DFT results

Formula & Symmetry & Case & Method & Result \\
\hline
YCuZnIn2 & I4mm, tetragonal & - & PBEsol & density of states N(E) averaged over approximately EF ± 0.2 eV 0.419 states/eV per atom \\
TiFe5B2 & Immm & on the lattice of HfFe5B2 & PBEsol & density of states N(E) averaged over approximately EF ± 0.2 eV 0.692 states/eV per atom; spin polarization near EF -22.19 %; maximum spin magnetic moment on a single atom 1.910 μ_B \\
HfTa3Mo4 & P4/mmm, tetragonal & - & PBEsol & density of states N(E) averaged over approximately EF ± 0.2 eV 0.911 states/eV per atom \\
barium hexafluoroiridate(IV) & R-3m, rhombohedral & +3% [11-20] uniaxial strain & PBEsol & density of states N(E) averaged over approximately EF ± 0.2 eV 0.924 states/eV per atom; spin polarization near EF -97.83 %; maximum spin magnetic moment on a single atom 0.688 μ_B; strain energy per atom 1.899 meV per atom; uniaxial normal stress (compression negative) 1.532 GPa \\
Ga2Sb2Se3Te3 & P2/m & - & rVV10 & density of states N(E) averaged over approximately EF ± 0.2 eV 0.438 states/eV per atom; G_Hill 12.47 GPa; Hill Young's modulus EH 33.57 GPa; Poisson's ratio (Voigt–Reuss–Hill average) 0.347 \\
BaTiP2 & P4/nmm, tetragonal & - & SOGGA & density of states N(E) averaged over approximately EF ± 0.2 eV 0.117 states/eV per atom \\
Ba3GeAlSn2 & Imm2 & -4.5% uniaxial strain along [100] & r2SCAN+D3(BJ) & density of states N(E) averaged over approximately EF ± 0.2 eV 0.496 states/eV per atom; strain energy per atom 15.50 meV per atom; uniaxial normal stress (compression negative) -3.276 GPa \\
IrNi & Pm-3m, cubic & - & r2SCAN+SOC & density of states N(E) averaged over approximately EF ± 0.2 eV 1.092 states/eV per atom \\
MgCu2WN4 & I-42m, tetragonal & -3% [100] uniaxial strain & PBEsol & density of states N(E) averaged over approximately EF ± 0.2 eV 0.645 states/eV per atom; strain energy per atom 2.489 meV per atom; uniaxial normal stress (compression negative) -2.205 GPa \\
V6SnPb & Pm-3 & - & LDA (VWN) & density of states N(E) averaged over approximately EF ± 0.2 eV 1.643 states/eV per atom \\
NbV2Pb6 & C222, orthorhombic & - & optB88-vdW & density of states N(E) averaged over approximately EF ± 0.2 eV 0.804 states/eV per atom; spin polarization near EF 5.35 %; maximum spin magnetic moment on a single atom 2.148 μ_B \\
Ba4Pt & Pm-3m & +0.75% biaxial strain in the (001) plane & r2SCAN+rVV10 & density of states N(E) averaged over approximately EF ± 0.2 eV 0.741 states/eV per atom; strain energy per atom 0.684 meV per atom; half-trace of the in-plane stress tensor (compression negative) 0.279 GPa \\
HfZr5GaSb2 & Amm2 & -1% biaxial strain in the (001) plane & r2SCAN & density of states N(E) averaged over approximately EF ± 0.2 eV 0.327 states/eV per atom; strain energy per atom 2.907 meV per atom; half-trace of the in-plane stress tensor (compression negative) -2.170 GPa \\
HfIr & P4/mmm, tetragonal & in the NbIr lattice & mBEEF & density of states N(E) averaged over approximately EF ± 0.2 eV 0.716 states/eV per atom; Fermi-surface average of vF 6.862 10⁵ m/s \\
Nb4Au & Fmmm & - & HLE17 & density of states N(E) averaged over approximately EF ± 0.2 eV 0.921 states/eV per atom \\
Sr5Cu & P4/mmm, tetragonal & - & LDA & density of states N(E) averaged over approximately EF ± 0.2 eV 0.797 states/eV per atom \\